orthorhombic Ba2BiMnS5 (Cmc21)
functional: r²SCAN+rVV10
principal EFG component Vzz at the Bi site: -30.9 ×10²¹ V/m²
ηQ(Bi): 0.02
magnitude of the Bi quadrupole coupling constant: 315 MHz
highest Bi NQR frequency: 52.6 MHz
principal EFG component Vzz at the Mn site: 8.52 ×10²¹ V/m²
ηQ(Mn): 0.17

orthorhombic C2O2Cl2 (Pbca)
functional: r²SCAN+rVV10 shifted to the HSE06 gap
refractive index na at 589 nm: 1.63
refractive index nb at 589 nm: 1.77
c-axis refractive index at 589 nm: 1.80

orthorhombic ScRuSb (Pnma), 121Sb Mössbauer parameters
functional: r²SCAN
Sb isomer shift δ (vs. InSb): 2.59 mm/s
Sb quadrupole interaction eQV_zz: -3.89 mm/s
principal EFG component Vzz at the Sb site: 8.87 ×10²¹ V/m²
ηQ(Sb): 0.10

orthorhombic K2BaCdBiSb (Pmc21)
functional: r²SCAN+rVV10
energy above the convex hull: 0.0 meV/atom
cohesive energy per atom: 2.55 eV/atom
crystal density: 5.06 g/cm3
formation enthalpy with spin-orbit coupling: -0.753 eV/atom

tetragonal Ti8PdSi2Bi4 (I-42m)
functional: r²SCAN
principal EFG component Vzz at the Ti site: -1.91 ×10²¹ V/m²
ηQ(Ti): 0.88
magnitude of the Ti quadrupole coupling constant: 11.4 MHz
highest Ti NQR frequency: 2.24 MHz
principal EFG component Vzz at the Pd site: -0.15 ×10²¹ V/m²
ηQ(Pd): 0.00

tetragonal CrNi9Zn2 (P4/mmm)
functional: r²SCAN
average partial charge on chromium by Bader partitioning: 0.87 e
average partial charge on nickel by Bader partitioning: -0.17 e
average partial charge on zinc by Bader partitioning: 0.31 e

Zr3GeP (Cmcm)
functional: r²SCAN
P 3p orbital occupancy per atom: 3.6
centroid of the occupied P 3p PDOS (EF = 0): -4.05 eV

rhombohedral TaNbAuC (R3m)
functional: r²SCAN
elastic constant C11: 313 GPa
elastic constant C12: 147 GPa
elastic constant C13: 168 GPa
elastic constant C33: 340 GPa
elastic constant C44: 66.9 GPa
elastic constant C14: 0.3 GPa